- monoclinic HfO2 (#14), palladium substitutional on hafnium, total magnetization (μB): 0 for q = -2, 1 for q = -3: DD-r2SCAN (remark: the host also self-traps holes; such barriers missed their lab check, and real ones can be far lower) classical capture barrier from the configuration-coordinate curves (hole capture at charge -3) 2.47 eV, Marcus capture barrier (hole capture at charge -3) 2.04 eV